Calculated properties

amorphous InGaZnO4 generated with a cooling rate of 3 K/ps, In atom (with a share of the trapped electrons; neighbours O at 2.17, 2.25, 2.26, 2.26 and 2.63 Å; nearest metal Ga at 2.62 Å; 1.76 Å from the defect) at an O vacancy (charge 0; the missing O was bonded to 2 In and 1 Ga; nearest metals Ga at 1.5 Å, In at 1.8 Å, In at 2.4 Å, Zn at 3.2 Å and Zn at 3.2 Å) | HSE06 on r²SCAN geometries (remark: such values missed their lab check, which had only other elements; a learned potential made the glass) | C_Q(¹¹⁵In): 233 MHz | electric field gradient asymmetry parameter: 0.63